r²SCAN run on TiNbAlC (space group P-3m1), -4.5% [0001] uniaxial strain, lateral dimensions fixed finished: electronic DOS in a window of about ±0.4 eV centered on the Fermi energy = 0.332 states/eV per atom, energy relative to the unstrained structure = 29.08 meV per atom, uniaxial stress σ (positive in tension) = -14.95 GPa
PBE+D3(BJ) run on HfZrTa2Te8 (space group P2/m), +1.2% uniaxial strain along [010] finished: electronic DOS in a window of about ±0.4 eV centered on the Fermi energy = 0.478 states/eV per atom, energy relative to the unstrained structure = 1.055 meV per atom, uniaxial stress σ (positive in tension) = 0.963 GPa
GFN1-xTB (tight binding) run on NbTi3O8 (space group C2/m), biaxial ε∥ = -1%, (001) plane finished: electronic DOS in a window of about ±0.4 eV centered on the Fermi energy = 0.392 states/eV per atom, energy relative to the unstrained structure = 1.266 meV per atom, mean in-plane stress σ∥ (positive = tensile) = -2.350 GPa
PBE run on Hf3Zr2TiN6 (space group Cm), under uniaxial strain of +1% in the [100] direction finished: electronic DOS in a window of about ±0.4 eV centered on the Fermi energy = 0.353 states/eV per atom, energy relative to the unstrained structure = 1.439 meV per atom, uniaxial stress σ (positive in tension) = 4.304 GPa
r²SCAN run on MnFe2CoNi8 (space group Pmm2), biaxial ε∥ = +1.6%, (010) plane finished: electronic DOS in a window of about ±0.4 eV centered on the Fermi energy = 0.577 states/eV per atom, spin polarization P close to the Fermi level = -43.15 %, highest spin moment of any atom = 3.645 μ_B
AM05 run on BaPdO2 (space group P4/mmm) (remark: doubtful) finished: electronic DOS in a window of about ±0.4 eV centered on the Fermi energy = 0.489 states/eV per atom
PBEsol run on FeB-type HfSi (space group Pnma) finished: electronic DOS in a window of about ±0.4 eV centered on the Fermi energy = 0.273 states/eV per atom
PBEsol run on Ta4Co6RhCu (space group Cm), biaxial ε∥ = -1.6%, (100) plane finished: electronic DOS in a window of about ±0.4 eV centered on the Fermi energy = 1.241 states/eV per atom, spin polarization P close to the Fermi level = -8.29 %, highest spin moment of any atom = 0.903 μ_B, energy relative to the unstrained structure = 9.515 meV per atom, mean in-plane stress σ∥ (positive = tensile) = -7.672 GPa
TPSS run on HfZr2TaSe8 (space group C2/m), +1.2% [001]/[010] shear strain (remark: doubtful) finished: electronic DOS in a window of about ±0.4 eV centered on the Fermi energy = 0.270 states/eV per atom
r²SCAN+rVV10 run on MgCu2O3 (space group P4mm), at 6 GPa (remark: doubtful) finished: electronic DOS in a window of about ±0.4 eV centered on the Fermi energy = 0.318 states/eV per atom
LDA run on W2MoN3 (space group Amm2) finished: electronic DOS in a window of about ±0.4 eV centered on the Fermi energy = 0.527 states/eV per atom
PBE run on hexagonal Laves phase HfFe2, under uniaxial strain of +0.75% in the [0001] direction (remark: doubtful) finished: electronic DOS in a window of about ±0.4 eV centered on the Fermi energy = 0.869 states/eV per atom
PBE run on MnZnPI (space group Cm) finished: electronic DOS in a window of about ±0.4 eV centered on the Fermi energy = 0.165 states/eV per atom, highest spin moment of any atom = 3.901 μ_B
LAK run on Pd12Sn3Sb (space group Pmm2) finished: electronic DOS in a window of about ±0.4 eV centered on the Fermi energy = 0.398 states/eV per atom
GFN1-xTB (tight binding) run on WMo2VS8 (space group Imm2), +0.75% [001]/[010] shear strain (remark: doubtful: it relaxed to a cell whose proportions differ from the given one's by over 8%) finished: electronic DOS in a window of about ±0.4 eV centered on the Fermi energy = 0.393 states/eV per atom, energy relative to the unstrained structure = 0.019 meV per atom, shear component of the stress tensor = 0.037 GPa
PBEsol run on CuNi4GaSe8 (space group F-43m), biaxial ε∥ = -1.5%, (110) plane finished: electronic DOS in a window of about ±0.4 eV centered on the Fermi energy = 0.580 states/eV per atom, energy relative to the unstrained structure = 3.810 meV per atom
r²SCAN run on ZnCoNiO4 (space group Imma) finished: electronic DOS in a window of about ±0.4 eV centered on the Fermi energy = 0.284 states/eV per atom, spin polarization P close to the Fermi level = 83.04 %, highest spin moment of any atom = 1.025 μ_B
PBEsol run on In3N2P (space group P3m1) finished: electronic DOS in a window of about ±0.4 eV centered on the Fermi energy = 0.078 states/eV per atom
LDA run on LiNb2O5 (space group Pmmn) finished: electronic DOS in a window of about ±0.4 eV centered on the Fermi energy = 0.123 states/eV per atom
LDA run on Cs2LiMnC6N6 (space group Fm-3m) (remark: doubtful) finished: electronic DOS in a window of about ±0.4 eV centered on the Fermi energy = 0.233 states/eV per atom, spin polarization P close to the Fermi level = -99.94 %
r²SCAN+rVV10 run on Hf3MoS8 (space group P-3m1) finished: electronic DOS in a window of about ±0.4 eV centered on the Fermi energy = 0.201 states/eV per atom
PBE run on HfMn5O6 (space group P-6) (remark: not the ground state) finished: electronic DOS in a window of about ±0.4 eV centered on the Fermi energy = 0.610 states/eV per atom, spin polarization P close to the Fermi level = 14.70 %, highest spin moment of any atom = 4.319 μ_B
PBEsol run on PtSi5C5Sn (space group P3m1), +2.4% [1-100] uniaxial strain, lateral dimensions fixed finished: electronic DOS in a window of about ±0.4 eV centered on the Fermi energy = 0.134 states/eV per atom, energy relative to the unstrained structure = 6.924 meV per atom, uniaxial stress σ (positive in tension) = 7.499 GPa
PBEsol run on Zr4GeSb7 (space group Pm), biaxial ε∥ = +0.8%, (001) plane finished: electronic DOS in a window of about ±0.4 eV centered on the Fermi energy = 0.311 states/eV per atom, energy relative to the unstrained structure = 1.813 meV per atom, mean in-plane stress σ∥ (positive = tensile) = 1.589 GPa
PBEsol run on Ti3VO8 (space group Cmmm), (100) in-plane biaxial strain of +2.4%, no out-of-plane cell relaxation (remark: doubtful: the average over energy may be far from the value at the Fermi level itself, and can even change the other way) finished: electronic DOS in a window of about ±0.4 eV centered on the Fermi energy = 0.292 states/eV per atom, spin polarization P close to the Fermi level = 86.33 %
PBE run on PtSb2 (space group Pa-3), fixed AuSb2 cell finished: electronic DOS in a window of about ±0.4 eV centered on the Fermi energy = 0.301 states/eV per atom
r²SCAN run on Cr3CuN (space group Pm-3m) (remark: doubtful: a missing or small moment may come from starting with too little spin, or none) finished: electronic DOS in a window of about ±0.4 eV centered on the Fermi energy = 1.116 states/eV per atom
WC run on Fe3C2Ge (space group P63/mmc), fixed Ti3C2Ge cell finished: electronic DOS in a window of about ±0.4 eV centered on the Fermi energy = 0.850 states/eV per atom, spin polarization P close to the Fermi level = -31.74 %, highest spin moment of any atom = 1.697 μ_B
LDA run on CrPt2CoO4 (space group P-1), biaxial ε∥ = +2.4%, (010) plane finished: electronic DOS in a window of about ±0.4 eV centered on the Fermi energy = 0.380 states/eV per atom, highest spin moment of any atom = 2.508 μ_B
PBE run on W2C (space group Pbcn) finished: electronic DOS in a window of about ±0.4 eV centered on the Fermi energy = 0.491 states/eV per atom
PBEsol run on ZrNiSi4 (space group P2/c) finished: electronic DOS in a window of about ±0.4 eV centered on the Fermi energy = 0.303 states/eV per atom
LDA run on ZnSnSe2 (space group P4mm) finished: electronic DOS in a window of about ±0.4 eV centered on the Fermi energy = 0.284 states/eV per atom